Computed values

- C2 Si3 Sn3 (P3m1): PET-OMat-S (machine-learned potential) V/N 18.5 Å^3/atom